DFT (PBEsol) run on α-cristobalite SiO2(101) with 4.9 single silanols per nm², band of the bend of CH bonded to two C and Hf (the 2nd highest in wavenumber of 6 such; 2 modes per cell) at the reacting site before the step O-Hf(C5H5)2Cl* + H2O → O-Hf(C5H5)2(OH)* + HCl (earlier: HfCp2Cl2 binds at O-H and loses Cl as HCl), 1.6 nm² cell (remark: not checked against measurements; rough, from few k-points) finished: per-cell infrared absorption intensity summed over x and y in the surface plane = 1.4 km/mol
optB88-vdW on rev-vdW-DF2 geometries run on clean niobium (110) surface, ordered monolayer of the phosphonic acid C8H19O3P (R-PO(OH)2 → RPO3H* + ½ H2, R = octyl), coverage 5.21 molecules nm⁻², 2 per surface cell (remark: not checked against measurements; noisy by about 0.05 eV) finished: substrate workfunction (WF) before SAM deposition = 4.70 eV
DFT (PBEsol) run on Pd/Al(100), single adatom at a close-packed step (remark: the same calculation in r2SCAN+rVV10 missed its lab check on barriers) finished: terrace migration energy for hopping, upper terrace = 1.229 eV, step-edge diffusion barrier (hopping along the step's foot) = 0.616 eV, activation energy for hopping down over the step edge, starting at the upper edge = 1.422 eV, Ehrlich–Schwoebel barrier for hopping (step-descent saddle energy minus terrace saddle energy) = 0.251 eV, E_a for step descent by exchange (initial state at the upper step edge) = 0.322 eV, ESB for descent by exchange (descent transition state relative to terrace transition state) = -0.849 eV
rev-vdW-DF2 run on SiH3N(C(CH3)(NCH3))(CH3) at the Co/Si-terminated CoSi2(110) surface (remark: some starts fell apart, so it may be short-lived) finished: shortest N–Si bond length between adsorbate and surface = 1.94 angstrom, shortest N–Co bond length between adsorbate and surface = 2.23 angstrom, longest C-N bond length in the adsorbate = 1.49 angstrom, d(C–C) in the adsorbate = 1.49 angstrom, intra-adsorbate N–Si bond length = 1.85 angstrom, longest Si-H bond length in the adsorbate = 1.51 angstrom
HISS run on In interstitial near the amorphous HfO2/amorphous In3GaZn2O8 interface, 6.2 Å into the amorphous In3GaZn2O8 from interface 2, bonded to 6 O at charge +3 (remark: one site in one model; shallow levels aren't counted; includes a wider rearrangement of the stack; the defect moves or rebonds away from this site) finished: thermodynamically stable charge state for all Fermi levels in the gap of amorphous In3GaZn2O8 = 3 e
HSE06 hybrid DFT run on amorphous Ga2O3, interstitial H (charge 0; as unbonded H; nearest metals Ga at 2.4 Å, Ga at 2.7 Å, Ga at 2.8 Å, Ga at 2.9 Å and Ga at 3.0 Å) (remark: not checked against measurements; a learned potential made the glass) finished: negative-U indicator E(q) − [E(q+1) + E(q−1)]/2, positive if this form is never stable, counting only the hydride at -1 = 2.04 eV
optB88-vdW//rev-vdW-DF2 run on Zr(cyclo[C(CH2)CHCHCHCH])(CH3O)(MeCp)(CH3) adsorbed on Si-terminated ZrSi2(021) (axes c < a < b) (remark: the same calculation in rev-vdW-DF2 missed its lab check) finished: reaction energy to form it from solid zirconium and gaseous CH4, H2O and H2 = 9.86 eV
LAK on r2SCAN geometries run on amorphous ternary oxide containing gallium and zinc in a mole ratio of 1 to 1, O atom (bonded to 2 Ga and 1 Zn at 1.82 to 2.06 Å), undefected host, quenched structure no. 4 (remark: such values missed their lab check; a learned potential made the glass) finished: C_Q (e²qQ/h) of ¹⁷O = 5.65 MHz